Computed values

Crystal  Space group  Case  Functional  Calculated bandgap energy [eV]
Cs2TaBr6  P-3m1  (0001) slab, 12.5 Å slab  HSE06  0.0